Calculated properties

- HfCoSi (100) surface in P4/nmm, 7.4 Å film: HISS calculated VBM–CBM gap 0.00 eV
- AuCuIn2Te4 in I-42m, Hg substituting for Au, 1 in 5: hybrid DFT (HSE06) (remark: doubtful: it includes the strain energy of another functional's geometry) substitutional energy 0.35 eV
- ordered SnPtS1.5Se2.5 in P3m1, Ga at the Pt position (next to 6 Se), 1 in 6: rVV10 unit-cell parameter a 3.803 Å, length of lattice vector c 22.15 Å, average distance from the dopant site to its 6 nearest neighbors 2.640 Å, change in average atomic volume 0.182 %
- Ca4Bi2AsPO12 in Cm: OFR2 alloy formation enthalpy from the Cmc21 parent compounds Ca2BiAsO6 and Ca2BiPO6 1.099 meV per atom
- Ta3Nb2V2N7 in P3m1, Bi substituting for Ta (site 3 of 3), 16.7% Bi: DFT (r2SCAN) (remark: doubtful) total spin magnetic moment of the cell 0.186 μ_B, largest local magnetic moment (spin contribution) 0.034 μ_B
- Fe3CoPt4 (110) surface in P4/mmm, 3.8 Å film: PET-OMat-S (machine-learned potential) surface energy γ 2.12 J m-2
- Ba3PtO4 in I4/mmm, Fe at the Pt position, 1 in 4: mBEEF (remark: doubtful: it includes the strain energy of another functional's geometry) substitutional energy -0.70 eV
- TiNiAl2 (110) surface in P4/mmm, 4.0 Å film: DFT (r2SCAN) net magnetization 0.22 Bohr magnetons per atom
- Fr3CuAg2Sb2 in C2/m: PET-MAD-S 1.6 (machine-learned potential) formation enthalpy -0.32 eV atom⁻¹
- ZrVSnSe6 in Cm: rVV10 net magnetization 0.11 Bohr magnetons per atom
- 3R β-CuCNS in R3m, Al substituting for C, 1 in 13: r2SCAN+rVV10 total spin magnetic moment of the cell 1 μ_B, largest local magnetic moment (spin contribution) 0.460 μ_B
- CaPtAs (11-20) surface in P-6m2, 6.3 Å film: DFT (LDA) work function φ 3.89 eV
- HgCd2 (001) surface in I4/mmm, 8.7 Å film: DFT-PBEsol surface energy γ 0.76 J m-2
- NbMnPd2 in P4/mmm: DFT (r2SCAN) unit-cell parameter a 3.917 Å, length of lattice vector c 3.962 Å
- VWRh6 in P-6m2, neutral C at an interstitial site, 24-atom cell: hybrid DFT (HSE06) mean density of states in a window of roughly ±0.4 eV centred on E_F 0.546 states/eV per atom
- W2MoS4Te2 in Cm, sheet, 1 layer: r2SCAN+D3(BJ) (remark: doubtful) ionization potential 4.83 eV
- Ag7In6 in R-3m: DFT-PBEsol (remark: doubtful) mean density of states in a window of roughly ±0.4 eV centred on E_F 0.341 states/eV per atom
- P4N6O (010) surface in Pnnm, 10.3 Å film: DFT (r2SCAN) surface energy γ 1.19 J m-2
- Ti2RhN (11-20) surface in R-3m, 7.3 Å film: HISS calculated VBM–CBM gap 0.00 eV
- Co2CuAl4 (101) surface in I4/mmm, 11.0 Å film: r2SCAN+rVV10 (remark: doubtful: it includes the strain energy of another functional's geometry) surface energy γ 1.74 J m-2
- NiCuTe (001) surface in P4/nmm, 11.5 Å film: DFT-PBEsol mean density of states in a window of roughly ±0.2 eV centred on E_F 0.652 states/eV per atom
- Sc3RhPd2Ga3 in P-62m, neutral Rh-on-Sc antisite, 27-atom cell, from the pure elements: DFT (r2SCAN) defect formation energy 1.48 eV
- D019 Fe3Ga in P63/mmc, Sc substituting for Ga, 1 in 6: MS-B86bl mean density of states in a window of roughly ±0.4 eV centred on E_F 0.643 states/eV per atom, spin polarization around the Fermi energy -39.79 %, total spin magnetic moment of the cell 42.79 μ_B, largest local magnetic moment (spin contribution) 2.458 μ_B
- Zr6MnSnPb in P-6: DFT (LDA) mean density of states in a window of roughly ±0.4 eV centred on E_F 1.003 states/eV per atom, alloy formation enthalpy from the P-62m parent compounds Zr6MnSn2 and Zr6MnPb2 -0.250 meV per atom